DFT results

Within MACE-MPA-0 (machine-learned potential), a neutral O monovacancy (site 4 of 4) in BaGa$_4$O$_7$ [C2/c] (24-atom cell, μ$_i$ = μ$_i$(pure element)) is found to have a defect formation energy of 4.85 eV.

Within HSE06 hybrid DFT, the (001) surface plane of NaRuBi$_2$O$_6$ [P2$_1$/c] (thickness t = 16.0 Å) (remark: not the ground state) is found to have a maximum site-projected spin moment of 1.798 Bohr magnetons.

Within r²SCAN+rVV10, S at the O position (site 3 of 4) in mullite-type Bi$_2$Fe$_4$O$_9$ (on 1 of 18 sublattice sites) (remark: not the ground state; doubtful: it includes the strain energy of another functional's geometry) is found to have a substitution energy E$_{sub}$ of 2.41 eV.

Ti$_2$CrCN$_2$ [Immm] was studied in r2SCAN meta-GGA, where its a-axis length equals 2.995 Å, its lattice parameter b equals 4.219 Å and its c-axis length equals 8.990 Å.

Within HISS, the (100) surface plane of Sr$_2$Pd [I4/mcm] (thickness t = 14.9 Å) is found to have an E$_{vac}$ − E$_F$ of 2.36 eV.

Sr$_3$PbTe$_4$ [P4/mmm] was studied in r2SCAN meta-GGA, where its directionally averaged hole effective mass (harmonic mean) equals 0.239 m_0.

Within optB88-vdW, the (001) surface of Pd2Au8Ag [C2/m] (12.3 Å film) is found to have a N(E) within ~0.2 eV of E$_F$ of 0.323 states/eV per atom.

S at the Cl position in a sheet of MnSn$_2$O$_2$Cl$_2$ (on 1 of 10 sublattice sites) was studied in HSE12 (remark: not the ground state), where its calculated ε(lowest unoccupied) − ε(highest occupied) equals 0.931 eV, its total spin magnetic moment of the cell equals 24 Bohr magnetons and its maximum site-projected spin moment equals 4.582 Bohr magnetons.

Within r2SCAN meta-GGA, Co$_2$PtPd [P4/mmm] is found to have an a-axis length of 2.662 Å, a c-axis length of 14.95 Å, a theoretical density of 13.14 g/cm3, an average distance from each atom to its closest neighbor of 2.649 Å and a shortest interatomic distance of 2.646 Å.

As at the P position (site 1 of 2) in Ba$_3$In$_2$P$_4$ [C2/c] (on 1 of 16 sublattice sites) was studied in HSE06 hybrid DFT, where its calculated maximum gap around the Fermi energy equals 1.812 eV and its calculated ε(lowest unoccupied) − ε(highest occupied) equals 1.812 eV.

NaCu$_3$ZrTeSeS$_2$ [Cm] was studied in HSE06 hybrid DFT, where its Θ$_D$ (elastic) equals 239.3 K.

Within HSE06 hybrid DFT, the (110) surface plane of IrCo$_2$Al [P4/mmm] (thickness t = 5.5 Å) is found to have a maximum site-projected spin moment of 1.969 Bohr magnetons.

Within optB88-vdW, Cu2ZnSnS4 [P-42c] is found to have a calculated ε(lowest unoccupied) − ε(highest occupied) of 0.160 eV.

Sc3AlO6 [C2/m] was studied in optPBE-vdW, where its calculated maximum gap around the Fermi energy equals 3.266 eV and its calculated ε(lowest unoccupied) − ε(highest occupied) equals 3.266 eV.

Within r²SCAN+SOC, a neutral Zn vacancy in ScHfRhZn [F-43m] (32-atom cell) is found to have a N(E) within ~0.4 eV of E$_F$ of 0.614 states/eV per atom.

Within SevenNet-l3i5 (machine-learned potential), the (11$\bar{2}$0) surface plane of Ru$_3$Rh$_3$Co$_2$ [R$\bar{3}$m] (thickness t = 5.3 Å) is found to have a surface formation energy of 2.64 J/m2.